Calculated properties

KTlHgSnTe₄ [I222, no. 23] was studied in r2SCAN0, where its atomic volume equals 33.8 Å3/atom.
A neutral missing Hf atom (next to 3 S, 1 Se and 2 Te) in Hf₄S₅Se₂Te [Cm, no. 8] (24-site supercell, all Δμ = 0 relative to the elemental phases) was studied in rVV10 (remark: doubtful: the cell, or its vacuum, may be too small for this result), where its defect formation enthalpy ΔH_f equals 4.67 eV.
Cs2HgF4 [I4/mmm] was studied in DFT-HSE06, where its atomic volume equals 22.9 Å3/atom.
Within rVV10, NiTa2F12 [P-1] is found to have an atomic volume of 13.6 Å3/atom.